[r2SCAN on HSE06 geometries] GaN, Ru_Ga defect, charge 0, spin 1/2, about Cs symmetry, nucleus: Ga with 4 N at 1.95 to 1.96 Å, 3.24 Å from the atom with the most spin, mean of 2 alike (remark: the isotropic part lacks core polarization; in a test radical the isotropic part was over 25% off the all-electron value): Fermi contact term for ⁶⁹Ga = 54.1 MHz, dipolar hyperfine coupling T(⁶⁹Ga) (A∥ = A_iso + 2T) = 2.18 MHz